compound & symmetry & method & result \\
\hline
Li2UI6 & P-31m & r2SCAN+rVV10 & net spin moment 0.0 μ_B/atom \\
orthorhombic BaSrMgBi$_{2}$ & Cmc2$_{1}$, #36 & r2SCAN+rVV10 & C$_{11}$ 72.1 GPa; C$_{12}$ 26.4 GPa; C$_{13}$ 20.8 GPa; C$_{22}$ 56.5 GPa; C$_{23}$ 18.8 GPa; C$_{33}$ 33.7 GPa \\
tetragonal Cs$_{2}$KAuO$_{2}$ & P4$_{2}$/mnm, #136 & r2SCAN+rVV10 & distance to the convex hull 39 meV per atom; cohesive energy (E$_{coh}$) 3.15 eV per atom; density ρ 5.63 g/cm³; heat of formation with spin-orbit effects included -1.149 eV per atom \\
tetragonal Y$_{2}$IrPtC & P4/mmm, #123 & r²SCAN & formation enthalpy -0.9 eV per atom \\